First-principles data

| Compound | Space group | Case | Functional | V/N [A^3/atom] |
|---|---|---|---|---|
| Na₃AuTe₂ | I4₁32 | uniaxial strain ε = +1.2% along [111] | HSE06 hybrid DFT | 31.1 |